formula & system & method & remark & migration barrier (along [0 1 0]) [eV] \\
\hline
ZnGaInO$_{4}$ & $\mathrm{As_{i}}$ migration, ordered crystalline, +3 charge state & RPA+ on HSE06's orbitals & this method missed its lab check & 1.44 \\